Calculated properties

compound  space group  case  functional  remark  highest phonon wavenumber at q = 0 (without LO–TO splitting) [cm^-1]
CoTa2  Fm-3m  on the lattice of CoCu2  PBEsol  without LO-TO splitting  319
Cd$_4$SSe$_2$Te  P3m1  (0001) in-plane biaxial strain of +2%, no out-of-plane cell relaxation  Stillinger-Weber (force field)  without LO-TO splitting  339
Sr$_2$PdO$_3$  Immm  uniaxial strain ε = +2% along [001]  r²SCAN  without LO-TO splitting  638
Hf2Au  I4/mmm  -  PET-OMat-S (machine-learned potential)  without LO-TO splitting  163